Ni<sub>3</sub>Co<sub>2</sub>Si<sub>10</sub> (#71), biaxially strained by +2.4% in the (001) plane
functional: LDA
mean density of states in a window of roughly ±0.4 eV centred on E<sub>F</sub>: 0.203 states/eV per atom

AgPt<sub>2</sub>Ru<sub>3</sub> (#8), biaxially strained by -0.5% in the (001) plane
functional: MS0
mean density of states in a window of roughly ±0.2 eV centred on E<sub>F</sub>: 1.039 states/eV per atom